Calculated properties

When a Ga atom (neighbours O at 1.86, 1.92, 1.92, 2.04 and 2.13 Å; nearest metal Ga at 3.01 Å; 4.83 Å from the defect) at an O vacancy holding two H (charge +1; as H2; the missing O was bonded to 3 Ga; nearest metals Ga at 1.7 Å, Ga at 2.6 Å, Ga at 2.8 Å, Ga at 2.9 Å and Ga at 3.4 Å) in amorphous gallium zinc oxide with an atomic Ga:Zn ratio of 5:1 is calculated with HSE06 on r²SCAN geometries (remark: not checked against measurements; a learned potential made the glass; this method's Ga and In couplings were 30 to 70% too small in two measured radicals; the isotropic part lacks core polarization; this form is never the stable one in HSE06), the a_iso for ⁶⁹Ga is 60.2 MHz, the principal hyperfine parameter Aii(⁶⁹Ga), smallest by absolute value is 58.2 MHz, the intermediate-magnitude principal component of the gallium-69 hyperfine interaction is 58.4 MHz and the principal value of A(⁶⁹Ga) with the largest magnitude is 64.1 MHz.
We ran ωB97M-V/SMD//B3LYP-D4 on the aqueous reaction of the HF2⁻ anion with Zn(OH)(H2O)2-OGa(OH)2(H2O) (a model cluster for oxides of In, Ga, Zn or Sn, including IGZO and ITO) that breaks the Zn-O bond (3 further explicit waters, etchant at 1 mol/L, a path on which the metal first binds the new group) (remark: this method missed its lab check; includes the metal's uptake of water; the metal may hold too few waters; forms with a further bridge, which can be much lower, were left out) and found that its relative electronic energy of the pre-reactive complex (separated reactants set to zero) is -99.0 kJ/mol, its ΔE_elec of TS1 (Zn-F formation) vs. separated reactants is -86.0 kJ/mol, its electronic energy of INT1 (scissile bond intact, new group other than water bound to the metal) relative to the isolated reactants is -103.3 kJ/mol, its TS2 electronic energy referenced to the free reactants (Zn-F bond-forming step) is -94.3 kJ/mol, its relative electronic energy of intermediate 2 with the bond uncleaved and a new ligand other than water at the metal center (separated reactants = 0) is -95.5 kJ/mol and its ΔE(TS3, Zn–O cleavage) relative to isolated reactants is -83.4 kJ/mol.
We ran DFT-LDA on polar orthorhombic (Pca21) ZrO2 with Ge on 6.25% of the cation sites ((111) film at +1% biaxial strain, one quasi-random Zr30Ge2O64 cell, uniform polarization reversal with oxygen crossing the cation planes, through Pbcm) (remark: the same calculation in r2SCAN+rVV10 missed its lab check; real films switch at far lower fields) and found that its intrinsic Ec from the steepest slope of the path (forward) is 16.7 MV/cm and its ideal coercive field from the steepest point of the switching energy profile, backward is 18.9 MV/cm.
When the gas-phase ion-pair formation e⁻ + Htfac → CF3C(OH)CHCO⁻ (rearranged) + CH3⁺ + e⁻ (parent molecule: trifluoroacetylacetone (enol)) is calculated with r²SCAN-D4//ωB97X-D3(BJ) (remark: not checked against measurements), the thermodynamic threshold energy at 0 K is 10.25 eV.
When an N atom (in N2, which has no bond to the surface; bonded to N; one of 2 alike) of reacted N2O (split into N2 (with no bond to the surface) and O (on Si)) on Si0.5Ge0.5(100)-(2×1) with the dangling bond of every dimer atom saturated by one H (coverage 0.82 per nm²) is calculated with r²SCAN+rVV10 (remark: one random arrangement of the alloy; other products may be lower), the nitrogen–nitrogen bond length is 1.09 Å and the vertical position with respect to the top non-H surface atom prior to adsorption is 3.0 Å.
We ran rev-vdW-DF2//PBE0-D3(BJ) on the gas-phase reaction Al(CH3CH(CH2)CH3)2(hfac) → Al(CH3CH(CH2)CH3)(CH3CHCH2)(hfac) + CH3 (hfac: hexafluoroacetylacetonate) (remark: not checked against measurements) and found that its enthalpy of reaction at 298 K is 258.4 kJ/mol.
When the reaction HfCl4 → HfCl3* + Cl* at a full inhibitor layer of ethanol (bound by EtOH → C2H5O* + H*; 5.1 per nm²), less one molecule per cell, on bare C54-TiSi2(001) (1.57 nm² cell) is calculated with rev-vdW-DF2//r²SCAN+rVV10 (remark: not checked against measurements; from a constrained structure, not a true saddle; the inhibitors move aside, over an unknown barrier; the slab has a lower form), the ETS − E(separated reactants) is -0.88 eV and the ΔETS, inhibited minus uninhibited surface, each at its best site is 2.34 eV.
We ran r²SCAN+rVV10 on originally adsorbate-free β-Si3N4(10-10) with 6.0 × 10¹⁴ N atoms/cm² each replaced by 3 F (1.32 nm² cell) (remark: a rebuilt layer, which a real surface needn't reach) and found that its number of back bonds broken in the simulation cell is 11.
When the complex formed by a N substitutional on O and a Mg substitutional on Si in quartz (SiO2) (P3_221, trigonal) (charge -1, spin 1, about C1 symmetry) is calculated with DD-PBE0 on HSE06 geometries, the total magnesium spin population is 0.00 electrons, the total nitrogen spin population is 1.85 electrons, the total oxygen spin population is 0.12 electrons and the total silicon spin population is 0.02 electrons.
We ran CCSD(T)//ωB97X-D3(BJ) on the gas-phase dissociative electron attachment e⁻ + Ga(OMe)3 → Ga(OMe)2 + OCH3⁻ (remark: not checked against measurements) and found that its thermodynamic threshold energy at 0 K is 2.35 eV.
When ordinary Ga–O bond in the vicinity of the interface of amorphous HfO2 on amorphous InGa3Zn2O8 (2.2 Å into the amorphous InGa3Zn2O8 from interface 1, total charge 0, reaction: Ga-O + H2O → Ga-OH + H-O) is calculated with HISS (remark: one path at one site in one model; an end point may not be fully relaxed; may include a change elsewhere in the stack; not checked against measurements), the formation energy of the initial state from the neutral site and gas-phase H2O is -0.16 eV, the ETS relative to neutral site + H2O(g) is 0.38 eV and the final-state energy relative to the isolated neutral site and gas-phase H2O is -0.05 eV.
We ran transition-state theory on rev-vdW-DF2//r²SCAN+rVV10 on the reaction O-H* + AlMe3 → O-AlMe2* + CH4 (AlMe3 = trimethylaluminium) on amorphous Al2O3 surface bearing 7.2 OH groups per nm² (1.11 nm² cell, gas at 10 Pa) (remark: this method missed its lab check on sticking probabilities; a lower path may exist; includes a surface proton's move; one patch of a glass that a learned potential made; the slab has a lower form) and found that its log10 of the net rate per site in s⁻¹ at 150 °C, ignoring competing reactions is 4.5, its log10 of the net rate per site in s⁻¹ at 250 °C, ignoring competing reactions is 4.4, its log10 of the net rate per site in s⁻¹ at 350 °C, ignoring competing reactions is 4.4 and its log10 of the net rate per site in s⁻¹ at 450 °C, ignoring competing reactions is 4.4.
When the gas-phase dissociative ionization e⁻ + Ta(NtBu)(NEtMe)3 → Ta(NEtMe)3⁺ + NtBu + 2 e⁻ is calculated with ωB97M-V//ωB97X-D3(BJ) (remark: not checked against measurements), the thermodynamic threshold energy at 0 K is 11.02 eV.
We ran r2SCAN meta-GGA on the complex formed by H at an interstitial site and a missing In atom in zincblende InP (charge -2, C3v symmetry, local vibrational mode: the 3rd highest of 3, mostly of atoms other than the defect's H, in a phonon gap) and found that its fractional contribution to the mode kinetic energy from a P neighbour 1.42 Å away from the H of the defect is 0.65, its normalized kinetic energy distribution (KED) weight of the In atom contributing most to the mode out of 3 nearby is 0.09, its squared amplitude of the normalised mass-weighted eigenvector on a nearby In atom (2nd largest value among 3 such atoms) is 0.09, its modal KE fraction (nearby In, 3rd highest value of 3) is 0.09 and its fraction of the mode's kinetic energy localized on the defect's H atom is 0.02.
When (benzene)(1,3-cyclohexadiene)ruthenium adsorbed on a full inhibitor layer of butanethiol (bound by BuSH → C4H9S* + ½ H2; 5.7 per nm²) on pristine Ru(0001) (1.57 nm² cell) is calculated with r²SCAN+rVV10, the minimum molecule–inhibitor H–H distance is 2.21 Å, the precursor Ru height relative to the top of the undisturbed layer (highest heavy atom) is 3.3 Å and the net Bader charge of the adsorbed molecule is 0.01 e.
When gaseous CHFCl (name: chlorofluoromethyl radical) is calculated with PBE0-D3(BJ)//ωB97X-D3(BJ) (remark: this method's mean absolute error is over its lab check's limit), the EA_adiab is 0.92 eV.